Computed values

Formula	Symmetry	Case	Functional	Average volume per atom [Å3/atom]
trigonal RaIrPtSe₆	#149	-	r²SCAN	29.8
tetragonal CoPd₂Ni₉	#139	I4/mmm ordering, 67% unlike pairs	GGA-PBEsol	11.2
Ga6NP4As	P3m1	at 2.5 GPa	GFN1-xTB (tight binding)	20.5
monoclinic Ir₃Rh₃Pt₂Al₈	#12	-	r²SCAN	13.6